Computed values

* Nb₂O₅(010) slab (Pmmn), slab thickness = 13.0 Å: PBEsol electron affinity (EA) 4.62 eV [expt.: Nb2O5 (phase not stated): electron affinity 4.25 eV]
* IrNiSi₂ (Pmc2₁): PW91 (remark: doubtful: it includes the strain energy of another functional's geometry) formation enthalpy -0.57 eV per atom
* Ga₄P₂AsSb (Amm2): PBE computed energy separation between the highest filled and lowest empty states 0.000 eV
* Sr₂H₃I(11-20) slab (P-3m1), slab thickness = 10.6 Å: HSE06 computed direct band gap 3.098 eV
* WMoSe₃Te (C2/m): PBE+D3(BJ) formation enthalpy -0.50 eV per atom
* TlInTe₅ (I-4): SCAN formation enthalpy -0.16 eV per atom
* OsRuAl₄(110) slab (C2/m), slab thickness = 5.9 Å: HSE06 work function Φ 4.36 eV
* rhombohedral NaNbO₃(11-20) slab (R3c), slab thickness = 11.0 Å: LDA electron affinity (EA) 4.24 eV